First-principles data

Compound  Space group  System  Functional  Remark  N↑ − N↓ summed over all Cu atoms [electrons]  N↑ − N↓ summed over all O atoms [electrons]  N↑ − N↓ summed over all Zr atoms [electrons]
monoclinic ZrO2  P21/c  Cu on Zr's site, charge +1, spin 1, about C1 symmetry  DD-PBE0 on HSE06 geometries  a lower, rearranged state exists  0.01  2.04  -0.05